Simulation summary

We ran DFT (PBEsol) on BaSiO3 [P212121] (at 1.5 GPa) and found that its electron effective mass is 0.42 m₀. When CsLaSn₂O₆ [P4/mmm] is calculated with DFT (PBEsol), the mean atomic volume is 13.9 Å3/atom. We ran r2SCAN meta-GGA on HfZrNb₂Ga₂ [I4mm] and found that its theoretical electronic band gap is 0.00 eV. When SnGeSi₄C₄ [Cm] (under an applied pressure of 3 GPa) is calculated with r2SCAN meta-GGA, the density of states within about 0.2 eV of the Fermi energy is 0.078 states/eV per atom. When Ir₂AlInO₈ [P-1] is calculated with r2SCAN meta-GGA, the mean atomic volume is 10.8 Å3/atom. We ran DFT (PBEsol) on Al₆As₅Sb [Pm] (remark: doubtful) and found that its electron effective mass is 0.23 m₀. When HfZr2CoNi2Al3 [Amm2] is calculated with HSE06 hybrid DFT, the theoretical electronic band gap is 0.00 eV. When CrAl3 [I4/mmm] (+1% uniaxial strain along [001]) is calculated with PBEsol+DMFT (remark: not the ground state), the largest persistent d-electron local moment in the paramagnet is 2.041 Bohr magnetons and the maximum equal-time d-shell moment is 2.691 Bohr magnetons. We ran MACE-MPA-0 (machine-learned potential) on Ir₅Al₆ [Immm] and found that its bulk modulus B0 is 221 GPa. We ran PBEsol+DMFT on Co4Ag3 [I4/mmm] (on the lattice of Ir4Ag3) and found that its largest persistent d-electron local moment in the paramagnet is 1.316 Bohr magnetons, its maximum equal-time d-shell moment is 1.776 Bohr magnetons and its quasiparticle mass enhancement is 4.316. We ran r2SCAN meta-GGA on RuGe₃O₈ [Immm] and found that its mean atomic volume is 9.7 Å3/atom. We ran PBEsol+D3 on MgHgGe2P4 [I-4] and found that its mean atomic volume is 21.6 Å3/atom. We ran DFT (PBEsol) on Cr3GaTiSe8 [R3m] (spins parallel) and found that its theoretical electronic band gap is 0.00 eV. We ran DFT (PBEsol) on TaIrO₄ [Pmn2₁] and found that its formation energy from the elements is -1.84 eV atom⁻¹. We ran rev-vdW-DF2 on MgAl₂GeO₆ [P-3m1] (-2.4% (0001) biaxial strain, out-of-plane dimension fixed) and found that its E(ε) − E(0) is 16.96 meV atom⁻¹ and its average in-plane stress (σxx + σyy)/2 (tensile > 0) is -10.90 GPa. We ran HSE06 hybrid DFT on Zn2CdO3 [Cmc21] and found that its formation energy from the elements is -1.37 eV atom⁻¹. We ran DFT (PBEsol) on L12 U₃Si and found that its ρ is 16.69 g/cc, its average nearest-neighbor distance ⟨dNN⟩ is 2.967 Å, its a is 4.195 Å and its shortest interatomic distance involving U is 2.967 Å. In experiments on it, a = 4.346 Å (cubic). In experiments on U3Si (ε, tetragonal, I4/mcm), the density is 15.57 g/cm³ (298 K). We ran PET-OMat-S (machine-learned potential) on LaFe₂Zn₂C [P4/mmm] (in the LaRu₂Zn₂C lattice) and found that its C44 is 62.52 GPa, its ν_VRH is 0.214, its vL (polycrystal) is 4.349 km s⁻¹, its polycrystalline transverse sound velocity is 2.623 km s⁻¹ and its Debye characteristic temperature from elastic data is 342.2 K. When ZrIr7 [Fm-3m] (-2% uniaxial strain along [110]) is calculated with GFN1-xTB (tight binding), the mean atomic volume is 16.3 Å3/atom. When Os4IrCoSi2 [P-4m2] (on the lattice of Mo4IrCoSi2) is calculated with DFT (PBEsol), the density of states within about 0.2 eV of the Fermi energy is 1.204 states/eV per atom, the spin polarization near the Fermi level is -18.19 %, the largest local spin magnetic moment μ_spin is 1.283 Bohr magnetons, the MCA energy (positive for easy-axis anisotropy) is -0.289 meV atom⁻¹, the magnetocrystalline anisotropy energy density (positive for an easy axis) is -3.380 MJ/m³ and the orbital part of the moment on the most strongly magnetic element is 0.067 Bohr magnetons. We ran r2SCAN meta-GGA on LiScTaCoCu₂Al₃ [Pm] and found that its density of states within about 0.2 eV of the Fermi energy is 0.646 states/eV per atom, its shear modulus (VRH average) is 47.50 GPa, its E_Hill is 124.3 GPa, its ν_VRH is 0.308, its vL (polycrystal) is 5.285 km s⁻¹ and its polycrystalline transverse sound velocity is 2.782 km s⁻¹. When PbCoS₂ [P4/nmm] is calculated with DFT (PBEsol), the formation energy from the elements is -0.38 eV atom⁻¹. We ran MACE-MPA-0 (machine-learned potential) on Ba₂ScMoO₆ [Fm-3m] and found that its frequency of the lowest Γ-point optical mode (negative values denote imaginary frequencies) is -105.8 cm-1. When CuGe2P3 [Imm2] is calculated with DFT-LDA, the Debye characteristic temperature from elastic data is 438.1 K. In experiments on CuGe2P3 (sphalerite, F-43m), the Debye temperature is 710 K (calorimetric, high-temperature limit, approximate, from heat capacity at 180-550 K, heat flow calorimetry).